Q: What does DFT (PBEsol) give for Cl diffusion along the coincidence interface of Rh(111) with O-terminated α-quartz SiO2(0001) (matched at 13:4 surface cells, rotated by 13.9°, SiO2 strained by -1.5% and -1.5%) (remark: the same calculation in r2SCAN missed its lab check; an idealized interface; may depend on the cell's width)?
A: The energy of the Cl–vacancy pair on the Rh lattice sites above the Cl ground-state configuration there is 0.00 eV.